## Pb3Si3N8 [R3]
GGA-PBEsol results
volume: 12.8 Å³/atom

## high quartz (O<sub>2</sub>Si), ε_[1-100] = +1%, uniaxial
non-SCC DFTB (tight binding) results
strain energy E<sub>s</sub>: 0.503 meV per atom
uniaxial tensile stress (negative in compression): 1.255 GPa

## GaB5N5As [P3m1], on the lattice of GaB5N5P
r2SCAN+rVV10 results
⟨d<sub>NN</sub>⟩: 1.678 Å
mean distance between the arsenic site and the 3 closest atoms: 2.268 Å

## PY [Fm-3m]
GGA-PBEsol results
remark: without LO-TO splitting
highest Γ-point phonon frequency: 257 cm^-1

## As<sub>3</sub>In<sub>6</sub>PSb<sub>2</sub> [P3m1], +1.2% (0001) biaxial strain
SevenNet-0 (machine-learned potential) results
volume: 25.3 Å³/atom

## AsO<sub>8</sub>SbV<sub>2</sub> [P1]
PET-OMat-S (machine-learned potential) results
volume: 12.5 Å³/atom

## CoCuPt [P3m1]
PET-OMat-S (machine-learned potential) results
K<sub>0</sub>: 186 GPa

## Zn2SeTe [R3m]
optB88-vdW results
volume: 26.9 Å³/atom

## Ag<sub>3</sub>Hg<sub>2</sub>Zr<sub>3</sub> [Pmm2], at a pressure of 4 GPa
GGA-PBEsol results
N(E) within ~0.2 eV of E<sub>F</sub>: 0.611 states/eV per atom

## AlBi2FeO6 [R3, no. 146]
GGA-PBEsol results
volume: 11.7 Å³/atom

## Al<sub>4</sub>Ga<sub>3</sub>N<sub>8</sub>Sc [Pm]
GGA-PBEsol results
ΔH<sub>f</sub>: -1.18 eV atom⁻¹

## Al<sub>2</sub>Ga<sub>2</sub>O<sub>8</sub>Si [C2/m]
GGA-PBEsol results
calculated direct band gap: 3.180 eV

## CoCu<sub>4</sub>NiSn<sub>2</sub> [Amm2], uniaxial strain ∥ [001]: +2.4%, transverse dimensions constant
GGA-PBE results
N(E) within ~0.2 eV of E<sub>F</sub>: 0.589 states/eV per atom
strain energy E<sub>s</sub>: 3.642 meV per atom
uniaxial tensile stress (negative in compression): 4.060 GPa

## InLiSe [C2/m], at 4 GPa
r²SCAN results
calculated band gap: 0.00 eV

## TiSiC2 [R3m]
r²SCAN results
electron effective mass m*: 0.71 mₑ

## rock-salt SnTe [Fm-3m]
GGA-PBE results
v<sub>L</sub> (polycrystal): 3.607 km s⁻¹
transverse wave speed c<sub>T</sub> in a polycrystalline solid: 2.066 km s⁻¹
Debye temperature (elastic): 213.6 K
measured: longitudinal speed of sound = 3005 m/s, transverse speed of sound = 1750 m/s (ultrasonic pulse echo), Debye temperature = 140 K (cubic)

## SrPbTi2O6 [Fm-3m], -1% biaxial strain in the (001) plane
GGA-PBEsol results
calculated direct band gap: 1.934 eV

## Al<sub>2</sub>Sc<sub>2</sub>Sn [P4/mbm]
PET-OMat-S (machine-learned potential) results
lowest Γ-point phonon frequency excluding acoustic modes (imaginary reported as negative): 57.59 cm^-1

## Fe [I4/mmm]
GGA-PBE results
lattice constant a: 2.419 Å
cell length c: 3.680 Å
density: 8.615 g/cc
⟨d<sub>NN</sub>⟩: 2.419 Å
shortest Fe–neighbor distance in the first coordination shell: 2.419 Å
longest Fe bond length in the first coordination shell: 2.512 Å
measured: Fe (bcc, Im-3m): density = 7.88 g/cm³ (298 K)

## As<sub>2</sub>CoMn [Pmn2<sub>1</sub>], at a pressure of 12 GPa
MACE-MPA-0 (machine-learned potential) results
volume: 13.0 Å³/atom

## InGa2AlAs4 [Pm], +2.4% uniaxial strain along [010], other dimensions held
HSE06@PBE results
calculated direct band gap: 1.043 eV

## CuIr [P4/mmm]
PET-OMat-S (machine-learned potential) results
remark: without LO-TO splitting
highest Γ-point phonon frequency: 236 cm^-1

## GeSi<sub>4</sub> [Imma]
PET-OMat-S (machine-learned potential) results
volume: 21.0 Å³/atom

## O<sub>6</sub>SrZr<sub>3</sub> [R32]
GGA-PBEsol results
remark: doubtful: the gap is so narrow that the bands may be crossed or inverted
calculated band gap: 0.02 eV